Simulation summary

Within LAK on r2SCAN geometries, a Zn atom (bonded to 4 O; 1.86 Å from the defect) at an O vacancy (charge +2; the missing O was bonded to 4 Zn; nearest metals Zn at 1.9 Å, Zn at 2.0 Å, Zn at 2.1 Å, Zn at 2.9 Å and Zn at 3.3 Å) in amorphous In-Zn mixed oxide with a molar In-to-Zn ratio of 1:5 (remark: such values missed their lab check; a learned potential made the glass) is found to have a C_Q (e²qQ/h) of ⁶⁷Zn of 15.2 MHz.
A Zn atom (bonded to 4 O at 1.85 to 2.19 Å) in amorphous In-Zn mixed oxide with a molar In-to-Zn ratio of 1:3 (pristine, quenched model 6) was studied in r2SCAN with semicore states (remark: such values missed their lab check; a learned potential made the glass; the sign means little, as η is near 1), where its C_Q (e²qQ/h) of ⁶⁷Zn equals -29.2 MHz.
Within LAK on r2SCAN geometries, a Zn atom (bonded to 4 O at 1.89 to 2.13 Å) in amorphous Ga-Zn mixed oxide with a molar Ga-to-Zn ratio of 1:2 (pristine, quenched model 5) (remark: such values missed their lab check; a learned potential made the glass) is found to have a C_Q (e²qQ/h) of ⁶⁷Zn of -24.6 MHz.